Simulation summary

HfO2 (Pca21), La on Hf's site next to Ta on Hf's site, charge +1, spin 1/2, about C1 symmetry, nucleus: O with 1 O at 2.07 Å, 2 Hf at 2.08 to 2.09 Å and 1 La at 2.31 Å, with the most spin; r2SCAN on HSE06 geometries (remark: a lower, rearranged state exists; the electron may be partly the host's own); nuclear quadrupole coupling constant of ¹⁷O -7.92 MHz; spin-up minus spin-down electron count in the atom's Voronoi cell 0.482 electrons